GeBiTe₂Se (C2) ((001) plane strained biaxially by +1%, remaining dimensions unchanged) was studied in DFT (LDA), where its calculated energy band gap equals 0.00 eV. Sr2ZrTiO6 (Pm) was studied in DFT (PBEsol), where its calculated energy band gap equals 3.92 eV. CsCl-type CoSc was studied in r2SCAN+SOC, where its calculated energy band gap equals 0.00 eV. Experimentally, CoSc (Pm-3m) has a band gap of 0 eV (CsCl type, a metal, no gap). Within DFT (r2SCAN), SnLi₂O₃ (Cmmm) (+2.4% [100] uniaxial strain, lateral dimensions fixed) is found to have a calculated energy band gap of 2.89 eV.